Computed values

Compound & Case & Theory & Remark & ε(-1/-2) − E$_{VBM}$, 4H-SiC [eV] \\
\hline
interstitially incorporated O close to where the SiO$_{2}$ film meets the 4H-SiC(1$\bar{1}$00) substrate & 0.0 Å from interface 2 inside 4H-SiC, 1 C + 1 Si bonds in charge state +1, 2 Si bonds in charge state -2 & r²SCAN & one site in one model; a metastable level in HSE06; its rebonding leaves an atom further out short of a bond; the defect moves or rebonds away from this site; its depth differs with its charge; the same calculation in HSE06 missed its lab check & 1.98 \\